{"compound": "La3SnC", "space_group": "Pm-3m", "method": "r2SCAN meta-GGA", "bulk modulus B [GPa]": 66}
{"compound": "cadmium carbodiimide", "space_group": "R-3m, No. 166", "method": "r2SCAN meta-GGA", "shear modulus [GPa]": 24, "E-modulus [GPa]": 65}
{"compound": "TaNi3", "space_group": "P21/m", "method": "r2SCAN meta-GGA", "shear modulus [GPa]": 97, "E-modulus [GPa]": 257}
{"compound": "gallium orthoniobate", "space_group": "Cmmm, No. 65", "method": "HSE06 hybrid DFT", "theoretical electronic band gap [eV]": 3.08}
{"compound": "Zr2NiAl3", "space_group": "R-3m, No. 166", "system": "(01-12) surface", "method": "r2SCAN+rVV10", "surface energy σ [J/m^2]": 2.23}
{"compound": "LiTa6O15", "space_group": "Pmc2_1, No. 26", "method": "r2SCAN meta-GGA", "formation energy [eV per atom]": -2.95}
{"compound": "BaPt2Al5", "space_group": "Immm", "system": "(103) surface", "method": "r2SCAN meta-GGA", "surface energy σ [J/m^2]": 1.13}
{"compound": "Ir3Ga5", "space_group": "P-4n2, No. 118", "method": "r2SCAN meta-GGA", "shear modulus [GPa]": 79, "E-modulus [GPa]": 206}
{"compound": "GaV3O9", "space_group": "C2/c, No. 15", "method": "HSE06 with spin-orbit coupling where it matters, over all directions", "conduction-band effective mass [m_0]": 4.07}
{"compound": "WNiP2", "space_group": "P6_3/mmc, No. 194", "method": "r2SCAN meta-GGA", "atomic volume [Å³/atom]": 13.4}
{"compound": "Y2InSe", "space_group": "R-3m, No. 166", "system": "(10-14) surface", "method": "r2SCAN+rVV10", "work function Φ [eV]": 3.63}
{"compound": "RbNiAsO4", "space_group": "R-3, No. 148", "system": "(0001) surface", "method": "r2SCAN+U", "IP [eV]": 4.31}
{"compound": "Mg4Hg11MnSe16", "space_group": "I-42m", "method": "r2SCAN+rVV10", "crystal density [g/cc]": 6.73, "decomposition energy (negative if stable) [meV atom⁻¹]": 38, "cohesive energy [eV per atom]": 2.50}
{"compound": "SrTe3O8", "space_group": "P4_2/m, No. 84", "system": "substitutional lead on the tellurium site (Pb_{Te})", "method": "r2SCAN, against HSE06's band edges", "depth ΔE of the deepest defect level from the closer of Ec and Ev [eV]": 1.42}
{"compound": "ordered Sn0.5Ge0.25Si0.25", "space_group": "I-42d, No. 122", "method": "r2SCAN meta-GGA", "bulk modulus B [GPa]": 59}
{"compound": "PbBiO(AsO4)", "space_group": "C2/m, No. 12", "system": "(11-1) surface", "method": "r2SCAN meta-GGA", "surface energy σ [J/m^2]": 0.33}
{"compound": "RhIn2", "space_group": "P4/mmm, No. 123", "method": "r2SCAN meta-GGA", "crystal density [g/cc]": 8.72, "decomposition energy (negative if stable) [meV atom⁻¹]": 17, "cohesive energy [eV per atom]": 3.84, "electronic density of states at the Fermi level N(EF) [per eV per atom]": 0.46}
{"compound": "La2InSi2", "space_group": "P4/mbm, No. 127", "method": "r2SCAN+rVV10", "crystal density [g/cc]": 5.92, "decomposition energy (negative if stable) [meV atom⁻¹]": 15, "cohesive energy [eV per atom]": 4.91, "electronic density of states at the Fermi level N(EF) [per eV per atom]": 0.44}
{"compound": "Ba2SiSe4", "space_group": "P2_1/m, No. 11", "method": "r2SCAN+rVV10", "formation energy [eV per atom]": -1.72}
{"compound": "B20 osmium monosilicide", "system": "(210) surface", "method": "r2SCAN meta-GGA", "surface energy σ [J/m^2]": 2.53}
{"compound": "Pd2AuBi", "space_group": "Fm-3m, No. 225", "system": "(210) surface", "method": "r2SCAN+rVV10", "work function Φ [eV]": 4.63}
{"compound": "ordered Cd0.5Zn0.5Se", "space_group": "P-4m2, No. 115", "method": "r2SCAN+rVV10", "area fraction of {001} facets in the Wulff shape [%]": 1.7}
{"compound": "AgBi5Nb4O18", "space_group": "Cm, No. 8", "system": "(010) surface", "method": "r2SCAN+rVV10", "remark": "from the mean of two faces 1.7 eV apart", "semi-local DFT electron affinity (EA) [eV]": 3.27, "semilocal ionisation potential IP = E_vac − EV [eV]": 5.59}
{"compound": "Zr2Co2Zn", "space_group": "P4/mbm, No. 127", "system": "(201) surface", "method": "r2SCAN meta-GGA", "work function Φ [eV]": 4.02}